{"compound": "BiScTe3", "system": "Sc(Bi)[0] in a sheet, 35-atom cell, from the pure elements", "method": "WC", "remark": "doubtful: it includes the strain energy of another functional's geometry", "formation energy [eV]": -2.55}
{"compound": "Ge3Si12Sn", "space_group": "Cm, No. 8", "system": "Si(i)[0], 48-atom cell, from the pure elements", "method": "hybrid DFT (HSE06)", "remark": "doubtful: it includes the strain energy of another functional's geometry", "formation energy [eV]": 3.06}
{"compound": "Pt3S4Se4Ta", "space_group": "P3m1, No. 156", "system": "V(Se)[0] (site 4 of 4), 36-atom cell, from the pure elements", "method": "PET-OMat-S (machine-learned potential)", "remark": "doubtful: it includes the strain energy of another functional's geometry", "formation energy [eV]": 1.28}
{"compound": "Ag2Mg6Rh", "space_group": "P-3m1, No. 164", "system": "Ag(Mg)[0] (next to 4 Ag, 7 Mg and 3 Rh), 36-atom cell, from the pure elements", "method": "SevenNet-l3i5 (machine-learned potential)", "formation energy [eV]": 0.60}
{"compound": "Bi5Sn2Sr4", "space_group": "P-1, No. 2", "system": "V(Sn)[0], 33-atom cell, from the pure elements", "method": "hybrid DFT (HSE06)", "remark": "doubtful: it includes the strain energy of another functional's geometry", "formation energy [eV]": 0.44}
{"compound": "Ge4SSe3", "space_group": "P2_1/m, No. 11", "system": "V(Se)[0] (site 1 of 3), 32-atom cell, from the pure elements", "method": "DFT-LDA", "remark": "doubtful: it relaxed to a cell whose proportions differ from the given one's by over 8%", "formation energy [eV]": 2.30}
{"compound": "GaInN2", "space_group": "Amm2, No. 38", "system": "V(N)[0] (site 3 of 5), 32-atom cell, from the pure elements", "method": "DFT (PBEsol)", "formation energy [eV]": 1.46}
{"compound": "N5NbTa2V2", "space_group": "P3m1, No. 156", "system": "v(N)[0] (site 4 of 5), 40-atom cell, from the pure elements", "method": "PET-OMat-S (machine-learned potential)", "formation energy [eV]": 3.58}
{"compound": "Al5As6Ga", "space_group": "Pmm2, No. 25", "system": "V(Al)[0] (site 3 of 3), 24-atom cell, from the pure elements", "method": "TPSS", "remark": "doubtful: it includes the strain energy of another functional's geometry", "formation energy [eV]": 3.74}
{"compound": "In2PSb", "space_group": "Pm", "system": "neutral Sb vacancy (site 2 of 3), 24-atom cell, from the pure elements", "method": "DFT (r2SCAN)", "formation energy [eV]": 2.55}
{"compound": "FeNi5Pt2", "space_group": "Cmmm, No. 65", "system": "Pt(Fe)[0], 32-atom cell, from the pure elements", "method": "DFT (PBEsol)", "formation energy [eV]": 0.37}
{"compound": "C2P2Ti3V", "space_group": "P3m1, No. 156", "system": "v(C)[0] (next to 6 Ti), 32-atom cell, from the pure elements", "method": "hybrid DFT (HSE06)", "remark": "doubtful: it includes the strain energy of another functional's geometry", "formation energy [eV]": 2.67}